## Ge(001)-(2×1):H surface, apart from the reacting sites, reaction P(SiH3)3(g) → P(SiH3)2* + SiH3* (dissociative adsorption) at the two atoms of one dimer (bare Ge and bare Ge), surface cell area 2.56 nm²
transition-state theory on HSE06-D3(BJ)//r2SCAN+rVV10 with a ωB97M-V cluster correction results
remark: r2SCAN+rVV10 missed its lab check on barriers
log10 of the number of barrier crossings per second per free site from the gas at 1 Torr, 500 °C: 4.5
log10 of the rate coefficient in s⁻¹ for crossing the barrier out of the adsorbed state at 300 °C: 5.8
log10 of the rate coefficient in s⁻¹ for crossing the barrier out of the adsorbed state at 400 °C: 6.8
log10 of the rate coefficient in s⁻¹ for crossing the barrier out of the adsorbed state at 500 °C: 7.6

## initially clean SrO-terminated tetragonal SrTiO3(001) slab with 2.5 HBr per square nanometre adsorbed, reaction HBr(g) → HBr(surface, split or whole), surface unit cell of 1.21 nm²
r2SCAN+rVV10 results
remark: not checked against measurements
average ΔE of reaction over the coverage range from zero to the present coverage: -2.58 eV
mean energy change of the reaction on going from 0.8 nm⁻² to this coverage: -2.44 eV

## an O vacancy with added H near the interface of SiO2 on the polar faces of GaN, 1.2 Å into the amorphous SiO2 from interface 1, the Ga face, (0001), of GaN against SiO2
hybrid DFT (HSE06) results
remark: one site in one model; the passivant doesn't stay bonded at the defect
net spin magnetic moment in charge state +3: 0.00 Bohr magnetons
d_min of the H atom (bond to O, q = +3): 0.974 Å
Q(H) from IAO analysis, charge state +3: 0.42 e

## polar o-HfO2 with 18.8% of the cations replaced by Eu and 4.69% of the O sites left vacant as compensation, stress-free, one Hf26Eu6O61 SQS, monodomain, 1 = long axis, 3 = polarization direction with fluorite as the nonpolar reference
DFT (r2SCAN) results
remark: not checked against measurements; the polar phase is strongly distorted; a more distorted form of the stress-free polar phase is lower
stiffness matrix element C11: 274 GPa
stiffness matrix element C22: 355 GPa
stiffness matrix element C33: 356 GPa
stiffness matrix element C23: 131 GPa
stiffness matrix element C13: 122 GPa
stiffness matrix element C12: 107 GPa

## 2H-WS2:Mo (P63/mmc, [Mo] = 7.7×10²⁰ cm⁻³, 4.17% of W sites), layered bulk, neutral dopants in a periodic supercell, undoped r2SCAN+rVV10 lattice parameters, without SOC
HSE06 on r2SCAN+rVV10 geometries results
remark: not checked against measurements
root-mean-square matrix element for electron scattering by dopants, multiplied by the cell volume, at wavevector transfer 0.66 Å⁻¹ and 0.00 eV from the band edge: 11 eV Å³

## the reaction AlH2F* → AlHF* + H* on Al-terminated Ni2Al3(10-11)
optB88-vdW//rev-vdW-DF2 results
remark: this method puts whole depositions too far uphill
reaction energy for separately adsorbed reactants and products: 0.14 eV

## ZrS2/In2Te3 heterobilayer with polar α-In2Se3-type In2Te3, √3×√3 polar layer rotated 30° and strained to the 2×2 ZrS2 lattice, octahedrally coordinated side toward the overlayer, polarization away from it
rev-vdW-DF2 with spin-orbit coupling results
remark: not checked against measurements; rough, as the gap is nearly or fully closed
calculated energy band gap: 0.04 eV

## amorphous In-Ga-Zn oxide (In:Ga:Zn = 2:3:1), In atom (neighbours O at 2.10, 2.10, 2.13 and 2.17 Å; nearest metal In at 3.25 Å; 2.25 Å from the defect) with the most spin in its sphere at an O vacancy holding one H (charge 0; as H on metal; the missing O was bonded to 2 In and 2 Ga; nearest metals Ga at 2.0 Å, In at 2.1 Å, Ga at 2.2 Å, In at 2.2 Å and Zn at 3.4 Å)
LAK on r2SCAN geometries results
remark: a learned potential made the glass; it may ionize in a larger cell; this form is never the stable one in HSE06
s-like net spin within the atom's PAW radius: 0.133 electrons
p-orbital spin population in the atom's PAW sphere: 0.079 electrons
spin-up minus spin-down d occupation in the atom's PAW sphere: 0.003 electrons

## reaction HCOOH* → HCOO* + H* on Ru(10-15) precovered with 1.2 DMPD per nm², 1.69 nm² cell, dmpd: 2,4-dimethylpentadienyl
harmonic transition-state theory on RPBE//rev-vdW-DF2 results
log₁₀ of the forward rate constant k_f (s⁻¹) at 200 °C: 13.0
log₁₀ of the forward rate constant k_f (s⁻¹) at 300 °C: 13.1
log₁₀ of the forward rate constant k_f (s⁻¹) at 400 °C: 13.1
log10 of the reverse rate constant in s⁻¹ at 300 °C, per site at unit coverages: -0.1

## beta-Ga2O3 (space group C2/m), Te on O's site, charge +1, spin 1/2, on the O site with 3 Ga at a mean 1.91 Å, about Cs symmetry, nucleus: Ga with 6 O at 1.94 to 2.10 Å, 4.37 Å from the atom with the most spin, mean of 2 alike
r2SCAN on HSE06 geometries results
remark: this charge is never the stable one
C_Q(⁶⁹Ga): 11.1 MHz
local spin population from Voronoi analysis: 0.004 electrons

## reaction Co(tmeda)(C2H4)* → Co(tmeda)* + C2H4* on Co(0001), tmeda: tetramethylethylenediamine
r2SCAN+rVV10//rev-vdW-DF2 results
remark: this method puts whole depositions too far uphill; its magnetic state may differ from rev-vdW-DF2's
reaction energy for separately adsorbed reactants and products: -0.63 eV

## cyclo[C(CH3)N(CH3)SiHN(CH3)] adsorbed on Ni(111)
rev-vdW-DF2 results
remark: this method missed its lab check; some starts fell apart, so it may be short-lived
energy of formation from CH4(g), NH3(g), SiH4(g) and H2(g): 2.37 eV